| compound | space group | method | result |
|---|---|---|---|
| hexagonal SrPtBi | P6̄m2 | r2SCAN+rVV10 | mean Sr Bader volume 19.3 Å^3; mean Pt Bader volume 31.3 Å^3; mean Bi Bader volume 31.9 Å^3 |
| orthorhombic Ta₃NiB₃ | Cmcm | r2SCAN | mean Ta Bader volume 12.6 Å^3; mean Ni Bader volume 11.2 Å^3; mean B Bader volume 9.5 Å^3 |
| cubic WFe₄Rh | F4̄3m | r2SCAN | mean W Bader volume 15.6 Å^3; mean Fe Bader volume 10.7 Å^3; mean Rh Bader volume 16.3 Å^3 |
| orthorhombic NaCuSc₂Se₄ | Cmcm | r2SCAN | mean Na Bader volume 9.7 Å^3; mean Cu Bader volume 13.7 Å^3; mean Sc Bader volume 10.9 Å^3; mean Se Bader volume 32.0 Å^3 |